## ordered Y2Te0.5Se2.5 (C2/m)
r2SCAN+rVV10 results
b-axis electron effective mass: 0.24 m0
conduction-band effective mass along c: 0.25 m0

## SrRuF6 (R-3m)
r²SCAN results
conduction-band effective mass parallel to the ab plane: 29 m0
conduction-band effective mass along c: 18 m0

## HgCdPCl2 (C2/m)
r2SCAN+rVV10 results
electron effective mass along a direction 11° from [001]: 0.38 m0
b-axis electron effective mass: 0.39 m0
electron eff. mass (11° off the (100) normal): 0.47 m0

## C16H8F8I4S2 (P-1)
r2SCAN+rVV10 results
me* at 4° from [11−1]: 0.36 m0
me* at 13° from [101]: 2.9 m0
me* at 7° from [1−10]: 7.1 m0

## AgPS3 (C2/m)
r²SCAN results
electron effective mass along a direction 18° from [100]: 1.1 m0
b-axis electron effective mass: 1.2 m0
effective electron mass at 18° to the ab-plane normal: 2.9 m0

## CaTbMo2O8 (I-4)
r2SCAN+U results
conduction-band effective mass parallel to the ab plane: 4.2 m0
conduction-band effective mass along c: 17 m0

## LiPrW2O8 (lithium praseodymium double tungstate) (P-1)
r²SCAN results
me* at 13° from [1−1−1]: 3.9 m0
me* at 16° from [101]: 6.3 m0
electron effective mass m* along a direction tilted 20° from the reciprocal axis b*: 17 m0

## Eu(SO4)(OH) (P21/c)
r²SCAN results
electron effective mass along a direction 3° from [100]: 12 m0

## BaYAgTe2Se (Cmcm)
r2SCAN+rVV10 results
conduction-band effective mass along a: 0.33 m0
b-axis electron effective mass: 0.69 m0
conduction-band effective mass along c: 0.89 m0

## Rb4CeO4 (P-1)
r²SCAN results
me* at 9° from [1−10]: 3.2 m0
me* at 26° from [110]: 4.4 m0
electron effective mass along a direction 15° from [001]: 5.3 m0

## C15H20BrNO3 (P21)
r2SCAN+rVV10 results
b-axis electron effective mass: 4.0 m0
electron eff. mass (10° off the (100) normal): 17 m0

## RbNp(AsO4)2 (R-3)
r²SCAN results
conduction-band effective mass parallel to the ab plane: 5.6 m0

## CaPb2O2Br2 (C2/m)
r2SCAN+rVV10 results
electron effective mass along a direction 2° from [100]: 0.31 m0
b-axis electron effective mass: 0.49 m0
effective electron mass at 2° to the ab-plane normal: 0.85 m0

## Cs3TcH8 (I-42m)
r²SCAN results
conduction-band effective mass parallel to the ab plane: 0.63 m0
conduction-band effective mass along c: 17 m0

## KTlAg2I4 (I222)
r2SCAN+rVV10 results
conduction-band effective mass along c: 1.4 m0
conduction-band effective mass along a: 1.9 m0
b-axis electron effective mass: 2.1 m0

## NiS2O6 (R3)
r2SCAN+U+rVV10 results
conduction-band effective mass parallel to the ab plane: 20 m0

## Ba2CoTaO6 (I4/mmm)
r2SCAN+U results
conduction-band effective mass parallel to the ab plane: 5.2 m0
conduction-band effective mass along c: 2.6 m0

## PbCu(CO3)2 (P-1)
r²SCAN results
electron effective mass along a direction 5° from [100]: 6.0 m0
electron effective mass m* along a direction tilted 15° from the reciprocal axis b*: 35 m0

## As2Se2S (R3m)
r2SCAN+rVV10 results
conduction-band effective mass parallel to the ab plane: 0.16 m0
conduction-band effective mass along c: 0.86 m0

## Ba2Ru3O9(OH) (P212121)
r²SCAN results
conduction-band effective mass along a: 0.66 m0
b-axis electron effective mass: 8.0 m0
conduction-band effective mass along c: 38 m0

## Ra2CmMoO6 (I4/mmm)
r2SCAN+U results
conduction-band effective mass parallel to the ab plane: 1.3 m0
conduction-band effective mass along c: 0.55 m0

## RbLaMnS3 (Cmcm)
r2SCAN+rVV10 results
conduction-band effective mass along c: 1.2 m0
conduction-band effective mass along a: 3.3 m0
b-axis electron effective mass: 22 m0

## C9H3Cl3N4O5 (P21)
r2SCAN+rVV10 results
b-axis electron effective mass: 2.4 m0
conduction-band effective mass along a: 5.7 m0

## InBO3 (indium orthoborate) (Pnma)
r²SCAN results
b-axis electron effective mass: 0.39 m0
conduction-band effective mass along c: 0.43 m0
conduction-band effective mass along a: 0.54 m0